1. tetragonal AgInS₂, Hg(In), on 1 of 10 sublattice sites: SCAN+rVV10 (remark: doubtful: it includes the strain energy of another functional's geometry) substitution energy 2.18 eV
2. RhSn₂ intermetallic (space group I4/mcm, No. 140), Sc(Sn), on 1 of 16 sublattice sites: DFT (PBEsol) substitution energy -1.22 eV
3. CsK₂ScP₂O₈ (space group P3̄m1, No. 164), Ca(K), on 1 of 4 sublattice sites: r2SCAN+D3(BJ)-ATM substitution energy 1.21 eV
4. SrHgO₂ (strontium mercury oxide) (space group R3̄m, No. 166), Bi(Hg), on 1 of 7 sublattice sites: WC (remark: doubtful: it includes the strain energy of another functional's geometry) substitution energy 0.25 eV
5. hexagonal perovskite Ba₅Nb₄O₁₅, Ni(Nb) (3-fold site), on 1 of 4 sublattice sites: DFT (r2SCAN) substitution energy 10.16 eV
6. WB (tungsten boride) (space group C2/c, No. 15), Cl(B), on 1 of 14 sublattice sites: r2SCAN+SOC (remark: doubtful: it includes the strain energy of another functional's geometry) substitution energy 7.03 eV
7. MgZn₂S₃ (magnesium zinc sulfide) (space group P31m, No. 157), Br(S) (next to 4 Zn), on 1 of 18 sublattice sites: DFT (r2SCAN) substitution energy 2.34 eV
8. PbTi₃O₇ (lead titanium oxide) (space group P2₁/m, No. 11), Ta(Ti) (site 3 of 3), on 1 of 12 sublattice sites: DFT (PBEsol) substitution energy 1.15 eV